{"formula": "Yb3Re2O10", "sg": "C2/m", "xc": "r2SCAN", "magnitude of the spin contribution to the ytterbium magnetic moment in the presence of SOC [Bohr magnetons]": 0.57, "net spin magnetic moment including spin–orbit interaction [μB per formula unit]": 1.70}
{"formula": "monoclinic VScSbO6", "sg": "C2/c", "xc": "r2SCAN+U", "⟨q_Bader⟩(Sc) [e]": 2.20, "⟨q_Bader⟩(V) [e]": 2.23, "⟨q_Bader⟩(Sb) [e]": 3.06, "⟨q_Bader⟩(O) [e]": -1.25}
{"formula": "tetragonal CrMn5Fe2 intermetallic", "sg": "I4/mmm", "xc": "r2SCAN", "magnetic moment on the chromium atom [Bohr magnetons]": -3.18, "magnetic moment on the iron atom [Bohr magnetons]": 2.48}
{"formula": "trigonal strontium manganese plutonium oxide (Sr3Mn2PuO9)", "sg": "P-3m1", "xc": "r2SCAN+U", "mean atomic volume [Å3/atom]": 12.7}
{"formula": "orthorhombic ordered Rb0.75Li0.25Si", "sg": "Pnma", "xc": "r2SCAN", "energy separation between the two highest valence bands [eV]": 0.00}
{"formula": "orthorhombic Ta4Nb3W intermetallic", "sg": "Pmna", "xc": "r2SCAN", "lightness (L*)": 75, "colour parameter a*": 1, "color parameter b*": -2, "C*": 2}
{"formula": "orthorhombic lithium strontium antimonide (LiSrSb)", "sg": "Pnma", "xc": "r2SCAN+rVV10", "shortest Li–Sb distance [angstrom]": 2.84, "shortest Li–Sr distance [angstrom]": 3.29}
{"formula": "monoclinic manganese vanadium bromide (MnV2Br6)", "sg": "C2/m", "xc": "r2SCAN+U+rVV10", "density of states effective mass of holes [m_e]": 4.9, "VB effective density of states at 300 K [cm^-3]": 2.7e+20, "energy separation to the next valence band of the same spin [eV]": 0.04}
{"formula": "hexagonal ordered TaTe1.5Se0.5", "sg": "P-6m2", "xc": "r2SCAN+rVV10", "incompressibility [GPa]": 39}
{"formula": "tetragonal YCeO2Br2", "sg": "P4mm", "xc": "r2SCAN+rVV10", "formation energy relative to the convex hull [meV/atom]": 20, "atomization energy per atom [eV/atom]": 6.12, "mass density [g/cm3]": 5.67}
{"formula": "rhombohedral ordered Mg0.8Zn0.2Se", "sg": "R3m", "xc": "r2SCAN+rVV10", "⟨V_Bader⟩(Mg) [Å³]": 6.7, "⟨V_Bader⟩(Zn) [Å³]": 15.3, "⟨V_Bader⟩(Se) [Å³]": 42.1}
{"formula": "tetragonal lanthanum gold arsenide (LaAuAs2)", "sg": "P4/nmm", "xc": "r2SCAN", "heat of formation [eV/atom]": -0.91}
{"formula": "hexagonal YPtZn intermetallic", "sg": "P-62m", "xc": "r2SCAN", "absorption cross section per particle volume (C_abs/V) for a small sphere immersed in water, 400 to 700 nm [μm²/μm³]": 21, "absorption cross section per particle volume (C_abs/V) for a small sphere immersed in water, 700 to 1350 nm [μm²/μm³]": 5.7}
{"formula": "triclinic RbMnCl3·2H2O", "sg": "P-1", "xc": "r2SCAN+U", "H 1s orbital occupancy per atom": 0.4, "hydrogen 1s band centre (filled states only, valence band top at zero) [eV]": -7.86, "Cl 3p orbital occupancy per atom": 5.7, "chlorine 3p band centre (filled states only, valence band top at zero) [eV]": -1.94}
{"formula": "LaMg2InSn", "sg": "Cmcm", "xc": "r2SCAN", "EFG tensor eigenvalue Vzz for Sn [×10²¹ V/m²]": 17.9, "asymmetry parameter η of the Sn EFG tensor": 0.40}
{"formula": "strontianite (SrCO3)", "sg": "Pnma", "xc": "HSE06", "calculated minimum direct band gap [eV]": 6.47, "calculated fundamental gap including spin–orbit effects [eV]": 6.45}